## tetragonal Sr2Sc2Si2O (space group I4/mmm, no. 139)
HSE06 results
calculated energy band gap: 0.00 eV

## Ge2S3Te (space group P3m1)
BEEF-vdW results
average volume per atom: 23.8 Å³/atom

## rhombohedral ordered In0.5Al0.5Sb0.75As0.25 (space group R3m, no. 160)
PBEsol results
G_VRH: 24.79 GPa
VRH Young's modulus: 63.97 GPa
C11: 88.06 GPa
C12: 35.44 GPa
C13: 28.68 GPa
C33: 95.04 GPa

## hcp Ag (space group P63/mmc)
PBEsol+D3(BJ) results
density of states within about 0.2 eV of the Fermi energy: 0.275 states/eV per atom
mean Fermi velocity ⟨v_F⟩: 13.41 10⁵ m/s

## SrCaSn2S4 (space group P2/m)
vdW-DF2 results
calculated energy band gap: 1.39 eV

## tetragonal AgCuCdSnSe4 (space group I-4, no. 82)
PET-OMat-S (machine-learned potential) results
E_f: -0.36 eV/atom

## Be5Ti (space group P6/mmm)
SevenNet-l3i5 (machine-learned potential) results
average volume per atom: 9.3 Å³/atom

## tetragonal NaMgBN2 (space group I-4m2, no. 119)
EV93 results
remark: doubtful
orientationally averaged effective hole mass (harmonic average): 1.543 mₑ

## YFe2GeSi (space group I4mm), +1.5% biaxial strain in the (001) plane, other dimensions held
HSE06 results
calculated energy band gap: 0.00 eV

## orthorhombic ordered Sn0.5Ge2.5C (space group Cmm2, no. 35), at a pressure of 4 GPa
PBEsol results
remark: doubtful: the cell's symmetry or starting geometry may have kept it from a lower structure; without LO-TO splitting
highest optical phonon frequency at Γ: 555 1/cm

## cubic NiAlSb (space group F-43m, no. 216)
PBEsol results
average volume per atom: 17.1 Å³/atom

## Ba3SrTa2S9 (space group P-3m1)
r2SCAN+D3(BJ)-ATM results
effective mass of electrons: 0.36 mₑ